DFT results

At the DFT-PBEsol level, a (101)-oriented surface of NbPd2Al3 in P4/mmm, No. 123 (14.1-Å-thick slab) shows a calculated electronic band gap of 0.00 eV.
At the DFT-HSE06 level, a neutral V_Ti center in Ba2LaTi2O7 in I4/mmm, No. 139 (24-atom host supercell) shows a near-Fermi-level density of states (DOS, window half-width ≈ 0.4 eV) of 0.340 states/eV per atom.
At the r²SCAN+SOC level, the (10-10) surface of Hf2TiAl3 in P63/mmc (9.2 Å film) shows a WF of 3.99 eV.
At the BEEF-vdW level, Ga3AlPSb3 in P3m1, No. 156 (remark: doubtful: it includes the strain energy of another functional's geometry) shows an E_form of -0.18 eV atom⁻¹.